Simulation summary

Crystal  Space group  System  Theory  Result
ZrTiGe2  P-6m2  -  PET-OMAD-S (machine-learned potential)  bulk modulus 119 GPa
LuNbN2Br2  -  sheet  GGA-PBEsol  mean distance to the nearest neighbour 2.281 Å; height between the outermost atoms 5.893 Å; lattice constant a 3.546 Å; lattice constant b 4.025 Å; mean distance from the Lu site to its 4 nearest neighbours 2.221 Å
FeNbS4  Cmmm  -  GGA-PBEsol  density of states within about 0.4 eV of the Fermi level 0.696 states/eV per atom; largest spin moment on one atom 1.183 μB
Al3PAsSb  P3m1  -  GGA-PBEsol  hole mass (harmonic mean over directions) 0.248 m_e; shear modulus (Hill average) 36.37 GPa; Young's modulus (Hill average) 92.55 GPa; elastic constant C11 122.2 GPa; elastic constant C12 42.37 GPa